Simulation summary

r²SCAN predicts that a vacant O site with NH introduced, near the interface of amorphous HfO₂ on amorphous In₂O₃ (2.0 Å into the a-HfO₂ from interface 1) (remark: one site in one model; a metastable level in HSE06; the passivant doesn't stay bonded at the defect; a nearby site is lower; a lower state of another sort isn't counted; includes a wider rearrangement of the stack; the same calculation in HSE06 missed its lab check) has a thermodynamic transition level ε(+5/+4) relative to the valence band maximum of amorphous In₂O₃ of 0.08 eV.